{"formula": "H adatom on clean RuAl(110)", "case": "adsorbate loading of 1.00 per nm²", "xc": "rev-vdW-DF2", "remark": "the same calculation in r2SCAN+rVV10 missed its lab check", "adsorbate binding energy Eb (more negative = stronger binding) [eV]": -3.08, "adsorption energy referenced to half a gas-phase H2 molecule [eV]": -0.65}
{"formula": "freestanding anatase (I41/amd) TiO2 (100) slab with 9 cation layers", "case": "no adsorbates", "xc": "one-shot HSE06 on r2SCAN+rVV10 orbitals and geometries", "remark": "not checked against measurements; the k-mesh can miss a band edge", "average ionization potential of the two surfaces [eV]": 8.07}
{"formula": "amorphous SiO2 with 4.1 Si-CH3 per nm²", "case": "N atom (in a molecule with no bond to the surface; bonded to 2 N) of intact adsorbed benzotriazole, coverage 0.69 per nm²", "xc": "r2SCAN ΔSCF on r2SCAN+rVV10 geometries", "remark": "not checked against measurements; one small patch, and a learned potential made the glass", "core-level N 1s binding-energy shift (relative to N bonded to 2 N in gaseous benzotriazole) [eV]": -1.27, "initial-state part of the N 1s shift (relative to N bonded to 2 N in gaseous benzotriazole) [eV]": -0.37, "final-state (screening) part of the N 1s shift (relative to N bonded to 2 N in gaseous benzotriazole) [eV]": -0.90}
{"formula": "amorphous multicomponent oxide with In, Ga and Zn cations in a mole ratio of 3:1:2", "case": "In atom (with a share of the trapped electrons; neighbours O at 2.11, 2.13 and 2.17 Å; nearest metal In at 2.80 Å; 3.19 Å from the defect) at an O vacancy holding one H (charge -1; as H on metal; the missing O was bonded to 1 In, 1 Ga and 2 Zn; nearest metals Zn at 1.9 Å, Ga at 1.9 Å, Zn at 2.4 Å, In at 3.2 Å and Ga at 3.4 Å)", "xc": "r2SCAN meta-GGA", "remark": "not checked against measurements; a learned potential made the glass; it may ionize in a larger cell; metals trap two of the electrons, and in HSE06 such forms are almost never as stable as charge +1; without the cell's charged background, about 0.2 eV higher per unit of positive charge; with the core hole its sign may differ", "initial-state In 1s core-level shift (CLS) from the mean In binding energy in the defect-free film [eV]": 0.40, "ΔEB(In 1s, initial state) with respect to the same site in the defect-free cell [eV]": 0.19}
{"formula": "CH3I adsorbed on Cu(111)", "xc": "optB88-vdW//rev-vdW-DF2", "remark": "the same calculation in rev-vdW-DF2 missed its lab check", "adsorption energy ΔE_ads (exothermic negative) [eV]": -0.60, "ΔE_form with CH4, HI and H2 gases as the energy reference [eV]": 0.03}
{"formula": "non-crystalline Hf2Si2O5N2", "case": "reaction Hf-N + NH3 → Hf-NH2 + H-N of one molecule with one Hf-N bond, at one 2 Å bond picked as typical, with the attacked Hf bonded to 5 O and 1 N, and the leaving N to 2 Si and 1 Hf at angles of 100° and 139° to the bond, in the product", "xc": "r2SCAN+rVV10", "remark": "a learned potential made the glass; other bonds change too; the attacked bond doesn't fully break", "internuclear distance r between the attacked hafnium and the leaving nitrogen [Å]": 2.21, "distance from the molecule-derived N to the attacked Hf site [Å]": 2.15, "N(molecule)–H(transferred) distance [Å]": 3.64, "d(N_leaving–H_transferred) [Å]": 1.04}
{"formula": "the first transition state in the aqueous cleavage of the Si-N bond of Si(NH2)3-NH2 (a cluster model of silicon nitride) by water (helped by H2SO4)", "case": "3 further explicit waters, etchant at 1 mol/L, its parts already together, associative path; at this point: Si-O forms", "xc": "B3LYP-D4/C-PCM", "Si-N bond distance (bond to the leaving group) [Å]": 1.828, "magnitude of the unstable-mode frequency [cm-1]": 59, "length of the partially formed Si-O bond [Å]": 2.867, "angle of the bond being formed to the leaving-group bond [degrees]": 166}
{"formula": "NO adsorbed on bare Pt(111)", "case": "coverage 0.94 per nm², intact", "xc": "r2SCAN+rVV10", "remark": "this method missed its lab check; the program warned about an electronic state", "adsorbate binding energy Eb (more negative = stronger binding) [eV]": -2.08}
{"formula": "w-Al0.500Zn0.250Ti0.250N with a 180° domain wall on (10-10)", "case": "zigzag inversion domain boundary (IDB*), single random configuration of 216 sites", "xc": "r2SCAN+rVV10", "lav(Al), domain interior [Å]": 1.896, "lav(Zn), domain interior [Å]": 2.032, "lav(Ti), domain interior [Å]": 1.929, "lav(Al), domain wall [Å]": 1.893, "lav(Zn), domain wall [Å]": 2.027, "lav(Ti), domain wall [Å]": 1.935}
{"formula": "*SiHCH3 → *CH3 + *SiH on the Si-terminated (10-12) facet of TaSi2", "xc": "harmonic transition-state theory on RPBE//rev-vdW-DF2", "log₁₀(k_−1/s⁻¹), reverse step, per site with θ = 1 for each reacting adsorbate, T = 300 °C": 3.2}
{"formula": "fluorinated bixbyite In2O3(111), with 3.4 F per nm²", "case": "reaction In(py)* + 3 F* → In vacancy + InF3(py)(g) (py = pyridine) at a top In atom (originally bonded to 3 O and 3 F), 1.78 nm² cell", "xc": "HSE06-D3(BJ)//r2SCAN+rVV10", "remark": "not checked against measurements; a state may be metastable", "ΔE_des of the etch product [eV]": 5.26}
{"formula": "Cu2O(100) with 5.6 bridging OH per nm² (a model of copper's native oxide), carrying the product of Mo(CO)6 → Mo(CO)5* + CO", "case": "reaction Mo(CO)5* + H2 → Mo(CO)5(H2) (which leaves the surface), 1.43 nm² supercell, gas pressure 10 Pa", "xc": "transition-state theory on optB88-vdW//r2SCAN+rVV10", "remark": "not checked against measurements; an upper limit", "Arrhenius Ea of the reaction from the adsorbed state at 250 °C [eV]": 0.76, "common logarithm of the forward reaction rate coefficient (per second, from the adsorbed state) at 250 °C": 3.6, "log10(k_−1/s⁻¹) for the reverse step at 250 °C": 10.5, "log10 of the reactive sticking coefficient at 250 °C": -8.4}
{"formula": "Ca5 Ir1", "sg": "Pnma, no. 62", "case": "r2SCAN-relaxed structure, c < a < b", "xc": "r2SCAN + Boltzmann transport with a constant relaxation time", "remark": "this method missed its lab check on Hall coefficients for a constant mean free path", "ordinary low-field Hall coefficient RH for B ∥ a at 295 K (negative for electrons) [×10⁻¹⁰ m³/C]": -11.2, "ordinary Hall coefficient R0 at 295 K in a weak field parallel to b (negative for electron-like carriers) [×10⁻¹⁰ m³/C]": -4.35, "normal Hall coefficient at 295 K in a weak magnetic field parallel to c (negative for n-type conduction) [×10⁻¹⁰ m³/C]": -7.24, "ordinary Hall coefficient R0 in the weak-field limit at 295 K, averaged over directions (negative for electron-like carriers) [×10⁻¹⁰ m³/C]": -7.60}
{"formula": "interstitial O at the Σ3 (111)[1-10] symmetric tilt grain boundary in RhAl with the CsCl structure", "case": "0.61 nm² per solute atom", "xc": "r2SCAN meta-GGA", "remark": "not checked against measurements", "segregation energy at the most stable site, relative to an interstitial site in bulk RhAl (negative = favourable) [eV]": -1.27}
{"formula": "non-crystalline Al2O3 carrying 7.2 OH per nm² of surface", "case": "surface O atom (bonded to H and Al, and to Si of the adsorbate; 0.1 Å below the adsorbate-free surface's top heavy atom) beside intact adsorbed SiMeCl3, coverage = 0.90/nm2", "xc": "HSE06 ΔSCF on r2SCAN+rVV10 geometries", "remark": "its lab check passed, but had no case like this; one small patch, and a learned potential made the glass; the surface is metastable, as it has a lower form; at best metastable, as a reacted form is lower; a bond of the surface opens", "binding energy Eb of the oxygen 1s level with respect to the vacuum level of the surface without adsorbates (calibrated to one measured line) [eV]": 538.51, "EB(O 1s) − EB(substrate O 1s) [eV]": 2.52}
{"formula": "monoclinic HfO2", "sg": "P21/c, no. 14", "case": "Co_i defect, charge +1, spin 1, about Ci symmetry, nucleus: O with 1 Co at 2.00 Å and 3 Hf at 2.09 to 2.17 Å, 2.0 Å from the atom with the most spin, mean of 2 alike", "xc": "r2SCAN on HSE06 geometries", "¹⁷O CQ [MHz]": -1.88, "Voronoi atomic spin population ρ [electrons]": 0.036}
{"formula": "beta-Si3N4", "case": "Mg_Si defect, in the q = -2 charge state", "xc": "HSE06 hybrid DFT", "remark": "its small supercell probably lowers the symmetry", "Mg–N distance to the 3 nearest N neighbors [Å]": 1.94, "Mg–N bond-stretching force constant (3 nearest N neighbours) [eV/Å²]": 10.3, "interatomic distance r(Mg–N) to the 4th closest N atom [Å]": 1.95, "Mg–N stretching force constant for the 4th nearest N atom [eV/Å²]": 9.7}
{"formula": "β-Ga2O3", "sg": "C2/m", "case": "P on O's site, threefold (two tetrahedral Ga neighbors) O site, charge +1, P relaxed off the site, no free-carrier scattering, 1e20 defects/cm³", "xc": "HSE06 (partly with r2SCAN force constants) + T-matrix and Boltzmann transport", "remark": "the same calculation in r2SCAN missed its lab check on dopants that give free carriers; the longest shear waves are probably too slow", "average mass-only phonon-defect scattering rate at 1 THz [ns⁻¹]": 0.0034}
{"formula": "Si vacancy near the interface of SiO2 on 4H-SiC(11-20)", "case": "2.2 Å into the 4H-SiC from interface 2, at a site bonded to 4 C, Fermi level at the VBM of 4H-SiC, against Si", "xc": "HSE06 hybrid DFT", "remark": "one site in one model; the defect moves or rebonds away from this site; includes a wider rearrangement of the stack; not checked against measurements", "formation energy, charge state +2 [eV]": 0.84, "formation energy, charge state +1 [eV]": 2.04, "formation energy, charge state 0 [eV]": 4.56, "formation energy, charge state -1 [eV]": 6.65, "formation energy, charge state -2 [eV]": 9.85}
{"formula": "surface step Nb(CH3NCH2)(ads) → Nb(ads) + CH3NCH2(ads) on NbSi2(10-12) with Si termination", "xc": "rev-vdW-DF2", "remark": "this method missed its lab check; the surface itself rearranges", "activation barrier relative to the adsorbed reactant [eV]": 1.19}
{"formula": "the gas-phase dissociation MoCl5(NH2) → MoCl5 + NH2", "xc": "ωB97M-V//ωB97X-D3(BJ)", "remark": "not checked against measurements", "0 K bond dissociation energy [eV]": 1.23}
{"formula": "0.5 ML O(3-fold hollow)/Mo(110)-(2×1)", "case": "F atom (bonded to 3 Mo of the surface) of reacted SiF4 (split into F3Si (on O) and F (on Mo)), coverage = 0.89/nm2", "xc": "r2SCAN+rVV10", "remark": "other products may be lower", "shortest F–Mo bond length to the surface [Å]": 2.12, "longest F–Mo bond length to the surface [Å]": 2.40, "vertical distance above the highest heavy atom of the adsorbate-free surface [Å]": 0.4}
{"formula": "Sn replacing Ga, plus added H, near the interface of an amorphous Al2O3 layer on amorphous InGa3Zn2O8", "case": "0.7 Å from interface 1 on the amorphous InGa3Zn2O8 side", "xc": "r2SCAN meta-GGA", "remark": "one site in one model; a metastable level in HSE06; the glass itself may hold the carrier; the same calculation in HSE06 missed its lab check", "Et − Ev (+1/0), a-InGa3Zn2O8 [eV]": 1.13}
{"formula": "the 180° domain wall on (21-30) in wurtzite LiI", "case": "an IDB* with a kink every 2½ cells, whose step moves those kinks", "xc": "r2SCAN meta-GGA", "remark": "not checked against measurements", "domain wall energy density [mJ/m²]": 26.4, "domain-wall migration barrier per unit area [mJ/m²]": 19.3, "ΔP (across the wall) [μC/cm²]": 43.9}